DFT results

According to DFT-r2SCAN, Pt migration by the vacancy mechanism in VN [P-6m2] (on V's site, paired with a vacancy of V) (remark: not checked against measurements; a structure wasn't relaxed in its final electronic state; activation energies built on it missed their lab check) has a migration barrier (within the (001) plane) of 3.01 eV, a upper bound on the migration barrier (in all three dimensions) of 3.16 eV and a top of the highest hop in which the guest moves (above the lowest guest-vacancy pair) of 2.89 eV.

At the RPBE ΔSCF on r²SCAN+rVV10 geometries level, a surface Ta atom (bonded to H and 10 Ta, and to 2 Si of the adsorbate; 0.1 Å above the adsorbate-free surface's top heavy atom) beside reacted trisilylamine (split into H3NSi3 (on Ta) and 6 × H (on Ta)) on bare Ta(110) (coverage 0.81 per nm²) (remark: its lab check passed, but had no case like this; other products may be lower) shows a core-level Ta 4f7/2 binding energy (from the Fermi level, calibrated to one measured line) of 21.95 eV and a core-level Ta 4f7/2 binding-energy shift (relative to the substrate's own line) of 0.38 eV.

At the rev-vdW-DF2 level, an ordered monolayer of the sulfonic acid C18H38O3S (R-SO3H → RSO3* + H*, R = octadecyl, H* on a surface anion) on clean rutile TiO₂ (110) surface (5.23 molecules per nm², 2 per cell) (remark: not checked against measurements; sensitive to the slab's thickness; not every molecule is bonded to the surface; protons moved, so the layer isn't quite the equation's product) shows a reaction energy per molecule (from the uncoated surface and the gas, negative if favourable) of -2.93 eV and a reaction energy per area (from the uncoated surface and the gas, negative if favourable) of -15.3 eV/nm².

According to DFT-r2SCAN, N replacing O (N_O) in monoclinic ZrO₂ [P2₁/c] (on the O site with 3 Zr neighbours at a mean 2.09 Å, net spin 0 μB at charge +5 and 1 μB at charge +4) (remark: it has rearranged away from the named sites; a lower electronic state was found; such barriers missed their lab check, and real ones can be far lower) has a Marcus capture barrier (electron capture at charge +5) of 1.81 eV.

According to HSE06 on r²SCAN geometries, an O atom (bonded to 3 In and 1 Zn; 3.98 Å from the defect) at interstitial H (charge +1; as a hydroxyl; nearest metals Ga at 2.5 Å, In at 2.6 Å, In at 2.8 Å, In at 3.1 Å and In at 3.3 Å) in a-In–Ga–Zn–O with cation ratio In:Ga:Zn = 3:2:1 (remark: such values missed their lab check; a learned potential made the glass) has a quadrupole coupling C_Q of ¹⁷O of -2.54 MHz.

At the RPBE level, O2 adsorbed on bare TaC(100) (coverage 0.78 per nm², intact) (remark: at best metastable, as a reacted form is lower in r2SCAN+rVV10) shows a shortest bond from adsorbate O to surface Ta of 2.04 Å.

According to RPBE//rev-vdW-DF2, the reaction CH3CH(CH3)OH* → CH3CH(CH3)O* + H* on Rh(111) precovered with 1.9 (EtCp) per nm² (1.57 nm² cell) (remark: it binds differently on the clean surface; the clean surface's cell may differ in width) has an energy of the transition state less that on the clean surface, both relative to the gas of -0.14 eV.

At the rev-vdW-DF2 level, an ordered monolayer of the phosphonic acid C11H25O4P (R-PO(OH)2 → RPO3H* + H*, R = 11-hydroxyundecyl, H* on a surface anion) on clean rutile SnO₂ (110) surface (3.11 molecules per nm², 2 per cell) (remark: not checked against measurements; sensitive to the slab's thickness; a proton has passed between the heads, so the equation gives their average form) shows a reaction energy per molecule (from the uncoated surface and the gas, negative if favourable) of -4.18 eV and a reaction energy per area (from the uncoated surface and the gas, negative if favourable) of -13.0 eV/nm².

According to DFT-r2SCAN, interstitial F in IrSi [Pnma] (another low site, F next to 1 Si, 1.07 Å from the nearest ideal Si site) (remark: rough, from a coarse k-mesh) has a relaxation volume of 14.2 Å³.

At the r²SCAN on r²SCAN+rVV10 geometries level, a C atom (bonded to H, 2 C and Mo, and to W of the surface; C-C 1.45 to 1.53 Å, C-Mo 2.32 Å, C-surface W 2.33 Å) of intact adsorbed Mo(C6H6)2 on bare W(110) (coverage 0.88 per nm²) (remark: partly dissociated, with a bond stretched by over 18%) shows a Bader charge of C (ground state) of -0.38 e, a Bader charge of C (with the core hole, counting its charge) of -1.22 e and an adsorbate's gain of Bader electrons with the core hole (which overstates the charge transfer) of 0.90.

According to ωB97X-D3(BJ), the gas-phase conversion of MoF₅ to Mo(HCOO)F₄ via protonolysis by HCOOH with release of HF has a Mo-O distance (new bond in the first product) of 2.10 Å, a Mo-O Mayer bond order (new bond in the first product) of 1.22, a Hirshfeld charge on the Mo in the first product of 1.00 e, a H-F distance (new bond in the second product) of 0.93 Å and a H-F Mayer bond order (new bond in the second product) of 0.97.

At the r²SCAN on HSE06 geometries level, Cu on Hf's site in HfSiO4 [I41/amd] (charge -1, spin 1, about C2v symmetry, nucleus: Cu with 6 O at 1.99 to 2.18 Å, part of the defect and with the most spin) (remark: transition-metal guests' couplings missed their lab check; much of the isotropic part may be the PAW potential's error; the orbital term is left out, and may be large) shows an isotropic ⁶³Cu hyperfine coupling a of -214 MHz.

According to PBEsol ΔSCF on r²SCAN+rVV10 geometries, a C atom (in a molecule with no bond to the surface; bonded to 3 C and Ru; one of 2 alike) of intact adsorbed Ru(EtCp)2 on (0001) surface of β-Si₃N₄ with NH₂ and NH coverages of 6.0 and 6.0 nm⁻² (coverage 0.67 per nm²) (remark: its lab check passed, but had no case like this) has a core-level C 1s binding energy (from the vacuum level of the adsorbate-free surface, calibrated to one measured line) of 289.24 eV.

According to DFT-r2SCAN, a suspended (112)-oriented film, 0.61 nm in thickness, of Pt₂Si [I4/mmm] (3 atomic layers, 300 K, current along [1-10]) (remark: not checked against measurements) has a ballistic conductance per width (Fermi level shifted by -0.2 eV) of 2.44 G₀/nm, a ballistic conductance per width (Fermi level shifted by -0.1 eV) of 2.47 G₀/nm, a ballistic conductance per width (Fermi level shifted by +0.1 eV) of 2.59 G₀/nm and a ballistic conductance per width (Fermi level shifted by +0.2 eV) of 3.05 G₀/nm.

According to r²SCAN with HSE06 band edges, interstitial Au in alpha-Ga2O3 [R-3c] (remark: a further charge may be stable; a lower state may be missing; a charge may not be stable) has a lowest stable charge of -1 e.

According to r²SCAN+rVV10, iPrOH adsorbed on α-cristobalite SiO2(101) with 4.9 F per nm² (coverage 0.61 per nm², intact) has a net Bader charge on the adsorbate of 0.03 e and a vacuum level shift on adsorption of -0.35 eV.

According to DFT-r2SCAN, the 13 non-hydroxyl O atoms (those within 4 Å of the defect) at interstitial H (charge +1; as a hydroxyl; nearest metals Zn at 2.5 Å, In at 2.6 Å, Zn at 2.7 Å, Ga at 2.9 Å and Zn at 2.9 Å) in a-In–Ga–Zn–O with cation ratio In:Ga:Zn = 2:1:1 (remark: not checked against measurements; a learned potential made the glass; includes a lasting rearrangement of the glass; without the cell's charged background, about 0.2 eV higher per unit of positive charge) has a mean initial-state O 1s binding-energy shift (relative to the same atoms without the defect) of 0.09 eV.

According to r²SCAN+rVV10, the reaction Si-Si + H2 → Si-H + H-Si of one molecule with one Si-Si bond in Si₅₂N₅₆H₁₆ supercell representing Si-rich amorphous SiN:H with 13 at% H (at one 2.43 Å bond picked as typical, with the attacked Si bonded to 1 H, 2 N and 1 Si, and the leaving Si to 3 N and 1 Si at angles of 91°, 98° and 145° to the bond) (remark: barely checked against measurements; the glass is a bond-switching model; other bonds change too; probably about 0.2 eV too low, to judge by coupled cluster on molecules) has a transition-state energy (relative to the free gas and the empty glass) of 2.23 eV and an activation barrier (from the molecule's lowest state beside the bond) of 2.30 eV.

According to DFT-r2SCAN, an O atom (bonded to 1 In and 2 Ga; 3.34 Å from the defect) at an O vacancy holding two H (charge +2; as one H on metal and a hydroxyl; the missing O was bonded to 1 In and 2 Ga; nearest metals Ga at 1.9 Å, In at 2.2 Å, Ga at 2.5 Å, Ga at 2.8 Å and Ga at 3.6 Å) in amorphous InGaO_x (In/Ga = 1/2) (remark: such values missed their lab check; a learned potential made the glass; the sign means little, as η is near 1) has a quadrupole coupling C_Q of ¹⁷O of 5.25 MHz and a field-gradient asymmetry η of 0.90.

According to DFT-HSE06, a vacancy–Mg defect pair (v_P–Mg_Ga) in zinc blende GaP [F4̄3m] (charge -3, spin 1/2, about Cs symmetry, nucleus: P with 4 Ga at 2.33 to 2.43 Å, 2.43 Å from the atom with the most spin, mean of 2 alike) (remark: the isotropic part lacks core polarization) has an isotropic ³¹P hyperfine coupling a of 64.2 MHz and an axial ³¹P hyperfine coupling b (A∥ = a + 2b) of 7.39 MHz.

At the PBEsol on HSE06 geometries level, W on Hf's site next to interstitial H in HfZrO4 [Pc] (polar orthorhombic phase, Hf and Zr in alternate (001) planes, charge -1, spin 1, about C1 symmetry, nucleus: Hf with 7 O at 2.04 to 2.28 Å, 3.34 Å from the atom with the most spin) (remark: hardly checked against measurements for such a metal; the isotropic part lacks core polarization) shows an isotropic ¹⁷⁷Hf hyperfine coupling a of 5.35 MHz and an axial ¹⁷⁷Hf hyperfine coupling b (A∥ = a + 2b) of 0.31 MHz.

According to DFT-r2SCAN, an In atom (neighbours O at 2.09, 2.10, 2.16, 2.16 and 2.30 Å; nearest metal Ga at 3.01 Å) in a-In–Ga–Zn–O with cation ratio In:Ga:Zn = 10:1:1 (defect-free, quenched sample 6) (remark: not checked against measurements; a learned potential made the glass) has an initial-state In 1s binding-energy shift (relative to its element's mean in the defect-free film) of 0.17 eV.

At the PBEsol at r²SCAN's lattice level, an O–Y defect pair (Oᵢ–Y_La) in hexagonal La₂O₃ (charge +2, at a 4-fold site of O, C1 symmetry, local vibrational mode: the 2nd highest of 2) (remark: its lab check passed, but had no case like this; the structure may be metastable in r2SCAN) shows a harmonic wavenumber of 899 cm-1.

According to DFT-PBEsol, the band of the Hf-F stretch of F bonded to Hf and Mo (the higher in wavenumber of 2 such; 2 modes per cell) at the reacting site before the step O-MoF5* + H2O → O-MoF4(OH)* + HF (earlier: MoF6 binds at O-H and loses F as HF) on OH-covered monoclinic HfO₂(1̄11) (2.3 terminal OH nm⁻², 2.3 bridging OH nm⁻²) (1.3 nm² cell) (remark: not checked against measurements; other bonds also changed, which the equation doesn't show; less sure, as it couples to atoms that were held; rough, from few k-points) has an infrared intensity (per cell, summed over both in-plane directions) of 160 km/mol.

At the DD-RSH-CAM level, Au in an interstitial position (Auᵢ) in c-BN (remark: a lower state may be missing; a charge may not be stable; a further charge may be stable; the guest may have taken a host atom's site; this method missed its lab check) shows a highest stable charge of 3 e.

At the PBE0-D3(BJ)/SMD//B3LYP-D4 with 12 explicit outer waters level, the electrode reaction [Ce(C₅H₇O₂)(H₂O)₆]³⁺ + e⁻ ⇄ [Ce(C₅H₇O₂)(H₂O)₆]²⁺ (aqueous) (ligand, in any protonation state: acetylacetonate) (remark: the method's mean absolute error on like measurements is 0.19 V) shows a standard reduction potential vs SHE of 1.71 V.

According to PBEsol ΔSCF on HSE06 geometries, an O atom (bonded to 2 Ge at 1.74 to 1.76 Å with an angle of 135°; 2.2 Å from the defect's centre; 0.2 Å into the amorphous GeO2 from the interface) at an O vacancy (charge 0; 0.9 Å into the Ge from the interface) in a stack of GeO₂/Ge(001) stack (remark: atoms' shifts narrowly missed their lab check; one small model of the interface) has a core-level O 1s binding-energy shift (relative to the same atom without the defect) of -0.01 eV, an initial-state part of the O 1s shift (relative to the same atom without the defect) of 0.15 eV and a final-state (screening) part of the O 1s shift (relative to the same atom without the defect) of -0.16 eV.

According to DFT-r2SCAN, C on O's site with added H near the interface of amorphous HfO2 on amorphous In3GaZn2O8 (2.5 Å into the amorphous In3GaZn2O8 from interface 1) (remark: one site in one model; one charge is only metastable; the glass itself may hold the carrier; includes a wider rearrangement of the stack; the same calculation in HSE06 missed its lab check) has a transition level above valence band of amorphous In3GaZn2O8 (+2/+1) of 1.54 eV and a transition level above valence band of amorphous In3GaZn2O8 (+1/0) of 1.81 eV.

At the HSE06 on r²SCAN geometries level, an O atom (bonded to 1 Ga and 2 Zn; 2.53 Å from the defect) at an O vacancy with one H 2.5 Å away (charge -1; as H on metal; the missing O was bonded to 2 Ga and 2 Zn; the metals nearest to the vacant site are Zn at 1.6 Å, Ga at 2.1 Å, Ga at 2.2 Å, Zn at 2.4 Å and Ga at 3.6 Å) in amorphous GaZnO_x (Ga/Zn = 2/1) (remark: such values missed their lab check; a learned potential made the glass; metals trap two of the electrons) shows a quadrupole coupling C_Q of ¹⁷O of 5.39 MHz.

At the LAK on r²SCAN geometries level, a Zn atom (bonded to 4 O; 3.89 Å from the defect) at an O vacancy (charge 0; the missing O was bonded to 2 Ga and 2 Zn; nearest metals Ga at 1.5 Å, Ga at 1.6 Å, Zn at 2.5 Å, Zn at 2.8 Å and Zn at 3.3 Å) in amorphous In-Ga-Zn oxide (In:Ga:Zn = 1:1:4) (remark: such values missed their lab check; a learned potential made the glass; includes a lasting rearrangement of the glass) shows a quadrupole coupling C_Q of ⁶⁷Zn of -11.4 MHz.

At the rev-vdW-DF2 level, a vacancy of Mo beside O on Se's site in free-standing monolayer 2H-MoSe2 (remark: not checked against measurements) shows a binding energy (positive if they attract) (between neutral defects) of 0.41 eV.

According to DFT-HSE06, Ga on Al's site next to interstitial O in α-Al2O3 [R-3c] (charge -1, spin 1/2, about C1 symmetry, nucleus: Al with 6 O at 1.84 to 2.04 Å, 2.73 Å from the atom with the most spin) (remark: this charge is never the stable one; the isotropic part lacks core polarization) has a principal ²⁷Al hyperfine value (smallest in size) of -10.1 MHz, a principal ²⁷Al hyperfine value (middle in size) of -12.0 MHz and a principal ²⁷Al hyperfine value (largest in size) of -12.6 MHz.